Zr3Ir2CuAl3 [P-62m]; PET-MAD-S 1.6 (machine-learned potential); elastic stiffness coefficient c44 107.0 GPa; ν_VRH 0.297; polycrystalline longitudinal sound velocity 5.150 km/s; S-wave velocity of the polycrystalline material 2.766 km/s; elastic Debye temperature θD 357.5 K
Sr2CaBN3 [P4/mmm]; PET-OMAD-S (machine-learned potential); elastic stiffness coefficient c44 0.54 GPa; ν_VRH 0.412
Hg3MgSe2Te2 [R3m]; PET-MAD-S 1.6 (machine-learned potential); elastic stiffness coefficient c44 11.21 GPa; ν_VRH 0.358; polycrystalline longitudinal sound velocity 2.961 km/s; S-wave velocity of the polycrystalline material 1.391 km/s; elastic Debye temperature θD 147.1 K
HfAuIn [F-43m]; DFT (PBEsol); elastic stiffness coefficient c44 69.16 GPa; ν_VRH 0.302; polycrystalline longitudinal sound velocity 4.046 km/s; S-wave velocity of the polycrystalline material 2.156 km/s; elastic Debye temperature θD 257.3 K